Computed values

When GeTe (R3m) is measured, the bulk modulus is 49.9 GPa.
Task: estimate the SCAN result for cubic GeTe [Fm-3m].
Answer: bulk elastic modulus 53 GPa